DFT results

We ran r2SCAN on Fe2IrRhTi4 in P4/mmm and found that its net magnetic moment μ is 0.20 μ_B/atom. We ran PBEsol on Ga2LaRh2 in P4/nmm and found that its electronic DOS in a window of about ±0.2 eV centered on the Fermi energy is 0.517 states/eV per atom, its Hill shear modulus is 32.22 GPa, its polycrystalline Young's modulus (Hill) is 89.24 GPa, its elastic modulus C11 is 177.6 GPa, its elastic modulus C12 is 93.95 GPa and its elastic modulus C13 is 110.3 GPa. When Ga2Mn3O8V in C2/m is calculated with r2SCAN, the net magnetic moment μ is 0.26 μ_B/atom. We ran HSE06 on Bi2Ca5O2 in P4/mmm (+3.6% biaxial strain in the (001) plane, other dimensions held) and found that its strong-absorption edge at α = 10 × 10⁴ cm⁻¹ is 2.207 eV, its reflectivity R(λ = 589 nm) is 28.24 %, its refractive index at 589 nm is 3.217, its 589 nm extinction coefficient is 0.386, its refractive index at 193 nm is 0.971 and its 193 nm extinction coefficient is 1.581. We ran HSE06 on SnGe2C4Si in I-42m and found that its ρ is 5.738 g/cc and its mean nearest-neighbor separation is 1.945 Å. When moganite (silicon dioxide) (+1.5% uniaxial strain along [100]) is calculated with r2SCAN, the harmonic mean of the directional hole effective masses is 3.120 mₑ, the strain energy Es is 0.454 meV per atom and the uniaxial stress (+ tensile, − compressive) is 1.201 GPa. We ran r2SCAN on AsGa2InNP in Pm and found that its ρ is 5.335 g/cc, its mean nearest-neighbor separation is 2.205 Å, its unit-cell parameter a is 6.589 Å, its unit-cell parameter b is 3.801 Å, its length of lattice vector c is 9.299 Å and its lattice angle β of the conventional cell is 90.03 deg. We ran HSE06 on antifluorite dimagnesium carbide and found that its calculated direct band gap is 2.357 eV. When Ag6Au2Mn in P-1 (+2% uniaxial strain along [100]) is calculated with SevenNet-l3i5 (machine-learned potential), the volume per atom is 17.8 Å^3/atom. We ran PBEsol on Ag2CuAl in P4/mmm (on the lattice of Ni2CuAl) and found that its electronic DOS in a window of about ±0.2 eV centered on the Fermi energy is 0.244 states/eV per atom, its avg. Fermi velocity vF is 11.77 10⁵ m/s, its Hill shear modulus is 101.7 GPa, its polycrystalline Young's modulus (Hill) is 283.8 GPa, its elastic modulus C11 is 561.0 GPa and its elastic modulus C12 is 374.0 GPa. When CsNaMnH6 in F-43m is calculated with HSE06, the maximum atom-resolved spin moment is 3.245 μB. We ran PBEsol+DMFT on manganese(II) telluride (MnTe) in P42/mnm (remark: not the ground state) and found that its maximum long-time d-shell magnetic moment in the paramagnetic phase is 4.818 μB and its max. instantaneous d moment is 4.836 μB. We ran PBEsol on Co2Fe5Ni5 in C2/m and found that its calculated E_gap is 0.00 eV. When Al8CoNiRh6 in I4/mmm is calculated with MN12-L, the electronic DOS in a window of about ±0.4 eV centered on the Fermi energy is 0.332 states/eV per atom. When Sc3Ga2Al3P8 in Cmm2 (+0.8% biaxial strain in the (001) plane) is calculated with r2SCAN, the electron effective mass is 0.37 mₑ. When tetragonal RhTi (+4.5% shear strain between [100] and [001]) is calculated with SCAN, the calculated E_gap is 0.00 eV. Experiment gives unstrained RhTi (phase not stated) a band gap of 0 eV (a metal, no gap). We ran WC on blue gold (AuIn2) and found that its electronic DOS in a window of about ±0.2 eV centered on the Fermi energy is 0.341 states/eV per atom and its avg. Fermi velocity vF is 11.78 10⁵ m/s. We ran PBEsol on CaMoO4 in P4/nbm and found that its formation energy per atom is -2.59 eV per atom. In the lab, CaMoO4 (I41/a) shows a formation enthalpy of -1541.4 kJ/mol (single crystal, 298 K). When Sc5AgAu4 in P4/mmm is calculated with WC (remark: doubtful), the electronic DOS in a window of about ±0.2 eV centered on the Fermi energy is 0.828 states/eV per atom. When CoRuW in P63/mmc is calculated with r2SCAN-L, the formation energy per atom is 0.02 eV per atom. We ran LDA on krypton (Kr) in Fm-3m (at 6 GPa) and found that its calculated E_gap is 7.09 eV. In the lab, Kr (solid, Fm-3m) at ambient pressure shows a band gap of 11.7 eV (from Wannier series limit, n=2 and 3 lines, optical exciton series). We ran HSE06+D3 on tetragonal bismuth oxide bromide (-3% biaxial strain in the (001) plane) and found that its calculated direct band gap is 4.002 eV, its median photon energy of the optical transitions is 7.011 eV, its strain energy Es is 20.07 meV per atom and its mean in-plane normal stress in the tension-positive convention is -5.015 GPa. Experimentally, unstrained BiOBr (P4/nmm) has a smallest direct gap of 3.0 eV (293 K, optical absorption). We ran r2SCAN on NaCd2InS4 in Cm (remark: doubtful) and found that its harmonic mean of the directional hole effective masses is 0.769 mₑ. We ran HSE06+D3(BJ) on C16F8I2 in P21/c (at 2 GPa) and found that its calculated E_gap is 2.77 eV. We ran PBEsol on Ag2CrFS2 in P-3m1 (spins parallel) and found that its volume per atom is 15.7 Å^3/atom. When AsBiS4 in I-4 is calculated with PBEsol, the softest optical mode frequency at q = 0 (negative if unstable) is 38.37 1/cm. When AgAlCuHf in F-43m is calculated with PBEsol, the formation energy per atom is -0.21 eV per atom. When MnPt2Zr in Pmmm is calculated with SevenNet-l3i5 (machine-learned potential) (remark: not the ground state), the volume per atom is 16.4 Å^3/atom. When AlCTi2 MAX phase in P63/mmc (+1% uniaxial strain along [0001]) is calculated with WC, the electronic DOS in a window of about ±0.2 eV centered on the Fermi energy is 0.353 states/eV per atom. When NaCl-type zinc telluride is calculated with PBEsol, the elastic modulus C44 is 18.15 GPa, the VRH Poisson's ratio is 0.339, the longitudinal wave speed cL in a polycrystal is 3.690 km s⁻¹, the shear sound speed (polycrystalline) is 1.823 km s⁻¹ and the Debye temperature derived from elastic moduli is 215.7 K. When ZnTe (F-43m) is measured, the Poisson's ratio is 0.3 and the longitudinal speed of sound is 3.8 km/s (298 K). When ZnTe (cubic, F-43m) is measured, the Debye temperature is 225 K (single crystal). We ran HSE06+D3(BJ) on C4H5F2NO2 in P21/c (at 4.5 GPa) and found that its calculated E_gap is 7.24 eV. We ran LDA on COSe in R3m (on the lattice of COS) and found that its electron effective mass is 1.00 mₑ.